| Compound | Space group | System | Method | Remark | Result |
|---|---|---|---|---|---|
| NbAl3 | I4/mmm | Mg on Al's site, the lowest of the inequivalent sites | r2SCAN | not checked against measurements | solution energy of Mg relative to bulk Mg and bulk Al 0.92 eV |
| cubic Au (gold) | Fm-3m | substitutional molybdenum (Mo_Au) | PBEsol on r²SCAN geometries | not checked against measurements | dissolution energy of Mo, referenced to bulk Mo 1.22 eV |